First-principles data

r2SCAN gives Sr₂MgZn₃In₄ (#115) a reflection dip wavelength λ_dip of 520 nm and a reflectance at the dip of 55 %.
r2SCAN predicts that C15 GdMg₂ has a reflection dip wavelength λ_dip of 470 nm and a reflectance at the dip of 48 %.
r2SCAN predicts that Hf4ZnC2N (R-3m) has a reflection dip wavelength λ_dip of 510 nm and a reflectance at the dip of 43 %.
r2SCAN predicts that Ni₂Ir (#139) has a reflection dip wavelength λ_dip of 500 nm and a reflectance at the dip of 65 %.
r2SCAN predicts that MgHfZr₂C (#123) has a reflection dip wavelength λ_dip of 580 nm and a reflectance at the dip of 45 %.
r2SCAN gives Mg₅IrAu (#123) a reflection dip wavelength λ_dip of 480 nm and a reflectance at the dip of 55 %.
r2SCAN predicts that CeZn2Ga2 (I4/mmm) has a reflection dip wavelength λ_dip of 690 nm and a reflectance at the dip of 55 %.
r2SCAN predicts that Ca₃Au₇Si₄ (#44) has a reflection dip wavelength λ_dip of 560 nm and a reflectance at the dip of 50 %.